First-principles data

Au12Eu2As6P (P-3) by PBE+U => largest local spin magnetic moment μ_spin 6.740 Bohr magnetons
Ti2ZrPb3O9 (P-3m1) by MACE-MPA-0 (machine-learned potential) (remark: without LO-TO splitting) => highest phonon wavenumber at q = 0 (without LO–TO splitting) 799 cm⁻¹
KCsS (F-43m) by r²SCAN+D4 => electron effective mass 0.37 m_0
AlGaN2 (P3m1), 50% unlike-species pairs, P3m1 ordering by PBE => average volume per atom 11.2 Å³/atom
GeSi5 (I-4m2), -1.5% (001) biaxial strain by HSE06@PBE => computed Eg 0.98 eV
ReMoS4 (P-6m2) by rev-vdW-DF2 => N(E) within ~0.2 eV of EF 0.617 states/eV per atom
In2O (Pn-3m) by PBE+D3(BJ) => average volume per atom 22.2 Å³/atom
CoCd4Se5 (R3m), under 2 GPa pressure by PBEsol => net spin moment 0.24 μ_B/atom